Calculated properties

Compound; Symmetry; Method; Remark; Enthalpy of mixing ΔH_mix from the C2 end members Al7P3As4 and Al7P3Sb4 [meV/atom]
Al7P3SbAs3; P1; vdW-DF-cx; doubtful: it includes the strain energy of another functional's geometry; 6.657